{"formula": "monoclinic Cs1 I2 K1 O6", "sg": "#6", "xc": "hybrid DFT (HSE06)", "formation enthalpy [eV atom⁻¹]": -0.94}
{"formula": "rhombohedral Ba1 F6 Ir1", "sg": "#166", "xc": "DFT-LDA", "remark": "doubtful: it includes the strain energy of another functional's geometry", "formation enthalpy [eV atom⁻¹]": -2.78}
{"formula": "tetragonal Hf2 Ru1 Ti1", "sg": "#123", "xc": "WC", "remark": "doubtful: it includes the strain energy of another functional's geometry", "formation enthalpy [eV atom⁻¹]": -0.33}
{"formula": "tetragonal As1 Cu1 Eu1", "sg": "#129", "xc": "hybrid DFT (HSE06)", "remark": "doubtful: it includes the strain energy of another functional's geometry", "formation enthalpy [eV atom⁻¹]": -0.86}
{"formula": "monoclinic Mg1 Pb1 Se6 Sn4", "sg": "#10", "xc": "hybrid DFT (HSE06)", "remark": "doubtful: it includes the strain energy of another functional's geometry", "formation enthalpy [eV atom⁻¹]": -0.57}
{"formula": "rhombohedral Ag2 Co3 Ti2", "sg": "#160", "xc": "DFT (r2SCAN)", "formation enthalpy [eV atom⁻¹]": 0.22}
{"formula": "hexagonal B6 Mg1 V2", "sg": "#191", "xc": "hybrid DFT (HSE06)", "remark": "doubtful: it includes the strain energy of another functional's geometry", "formation enthalpy [eV atom⁻¹]": -0.56}
{"formula": "orthorhombic Li2 Pt1 Sr1", "sg": "#63", "xc": "hybrid DFT (HSE06)", "formation enthalpy [eV atom⁻¹]": -0.50}
{"formula": "monoclinic Ag2 O7 P2", "sg": "#12", "xc": "BEEF-vdW", "remark": "doubtful: it includes the strain energy of another functional's geometry", "formation enthalpy [eV atom⁻¹]": -1.43}
{"formula": "cubic Ba1 Hg1 Na1 Sb1", "sg": "#216", "xc": "DFT (r2SCAN)", "formation enthalpy [eV atom⁻¹]": -0.80}
{"formula": "hexagonal Ag2 Co1 Ni1", "sg": "#187", "xc": "r2SCAN+rVV10", "formation enthalpy [eV atom⁻¹]": 0.38}
{"formula": "monoclinic Al1 B1 N4 Sc2", "sg": "#6", "xc": "MACE-MPA-0 (machine-learned potential)", "formation enthalpy [eV atom⁻¹]": -1.30}
{"formula": "rhombohedral Rh4 S3 Sb4 Se1", "sg": "#146", "xc": "DFT (PBEsol)", "formation enthalpy [eV atom⁻¹]": -0.63}
{"formula": "orthorhombic Ag2 Ba1 S3 Se1 Si1", "sg": "#35", "xc": "hybrid DFT (HSE06)", "formation enthalpy [eV atom⁻¹]": -1.01}
{"formula": "monoclinic Bi2 La4 Sb2 Y1 Zr3", "sg": "#5", "xc": "r2SCAN+D3(BJ)-ATM", "remark": "doubtful: it includes the strain energy of another functional's geometry", "formation enthalpy [eV atom⁻¹]": -0.84}
{"formula": "BaAsTe2F", "sg": "C2/m", "xc": "r2SCAN+D3(BJ)", "formation enthalpy [eV atom⁻¹]": -1.63}